DFT results

At the RPBE level, the (010) surface of Fe3Co2Ni in Cmmm (11.7 Å film) shows a workfunction of 4.25 eV.
At the LDA level, ordered KMgSb0.25As0.75 in #107 shows a calculated energy gap of 1.22 eV.
According to PBE, ordered AlAs0.5Sb0.5 in #8 has an average volume per atom of 26.7 Å3/atom.
At the PBEsol level, Zr2Ga in #140 shows a density of states within about 0.4 eV of the Fermi energy of 0.976 states/eV per atom.
According to r2SCAN+D4, a neutral Al-on-P antisite (Al(P)) (next to 1 B) in Al6GaBP8 in #119 (32-atom cell) (remark: doubtful: the moment doesn't fit the electron count, so bands are partly filled on this k-mesh) has a total spin moment ms of the cell of 0.667 μB and a highest spin magnetic moment among all atomic sites of 0.057 μB.
At the PBE level, PbNi3SnS2 in #166 (remark: doubtful) shows a density of states within about 0.4 eV of the Fermi energy of 0.483 states/eV per atom.
At the PBE+D3(BJ) level, a two-dimensional structure of CdSnS3 in #160 (1 layer) shows an energy of cleavage of 0.47 J m⁻².
At the r²SCAN level, Hf2CN in P4/mmm shows a density of states within about 0.2 eV of the Fermi energy of 0.208 states/eV per atom and a mean magnitude of the group velocity on the Fermi surface of 9.525 10⁵ m/s.